crystal  symmetry  case  theory  remark  vertical photoluminescence energy for electron capture at charge 0 [eV]  E_opt (vertical), electron photoionization to the conduction band from charge -1 [eV]
monoclinic HfO2  P21/c  In on Hf's site next to a vacancy of O, on the O site with 3 Hf neighbours at a mean 2.08 Å, net spin 1 μB at charge 0 and 0 μB at charge -1  hybrid DFT (HSE06)  one charge is never the lowest (negative U); such energies were too low in their lab check  0.92  3.91